Computed values

crystal	system	method	remark	C_Q (e²qQ/h) of ¹⁷O [MHz]
non-crystalline InGaZnO4 formed by cooling at 270 kelvin per picosecond	O atom (bonded to 4 In; 3.25 Å from the defect) at interstitial H (charge -1; as a hydroxyl; nearest metals Zn at 2.6 Å, In at 2.7 Å, In at 2.7 Å, In at 2.7 Å and In at 2.9 Å)	LAK on r²SCAN geometries	such values missed their lab check; a learned potential made the glass; it may ionize in a larger cell; metals trap two of the electrons, and in HSE06 such forms are almost never as stable as charge +1; the sign means little, as η is near 1	-3.29